According to HSE06 hybrid DFT, Sn₆Se₅Te (space group P-3m1, trigonal) (remark: doubtful: it includes the strain energy of another functional's geometry) has a formation energy of -0.37 eV/atom.
According to DFT (PBEsol), MgPd₂O₃ (space group C2/m, monoclinic) (in the unit cell of MgNi₂O₃) has a calculated band gap of 0.00 eV.
According to DFT (PBEsol), Ta3Nb4Fe (space group P4/mmm) (spins alternating (110) planes) (remark: doubtful: differences from other cells or methods may come from unequal k-meshes, smearings or other settings) has a volume of 16.6 Å³/atom.
According to DFT-LDA, LiNbRuSi (space group F-43m) has a volume of 13.1 Å³/atom.